DFT results

The (131) facet of LaOs2B2 (space group Fddd) was studied in r²SCAN, where its E_vac − EF equals 3.61 eV. The (103) surface of Sc2AgZn (space group P4/mmm) was studied in r²SCAN, where its E_vac − EF equals 3.64 eV.